DFT results

compound & system & theory & remark & result \\
\hline
V_O with 2 added F near the m-HfO$_2$(001)/a-SiO$_2$ interface & within monoclinic HfO$_2$, 0.7 Å away from interface no. 1 & HISS & one site in one model; a metastable level in HSE06; includes a wider rearrangement of the stack; involves a charge at which the stack's own anions bond to each other; the same calculation in HSE06 missed its lab check & transition level above valence band of monoclinic HfO2 (+2/+1) 1.64 eV \\
reaction Al(CH3)2(Cp)* → Al(CH3)2* + (Cp)* on Al-terminated NiAl(100) & - & harmonic transition-state theory on RPBE//rev-vdW-DF2 & an adsorbate's ring lies on the surface, and has nearly left its metal; no saddle was found on the path & log10 of the forward rate constant in s⁻¹ (200 °C) 13.0; log10 of the forward rate constant in s⁻¹ (300 °C) 13.1; log10 of the forward rate constant in s⁻¹ (400 °C) 13.1 \\